Simulation summary

With CHGNet 0.3.0 (machine-learned potential), we obtain for the (111) cubic RhCa$_2$ surface (space group Fm$\bar{3}$m) (3.9 Å thick layer) a surface energy γ of 0.51 J/m².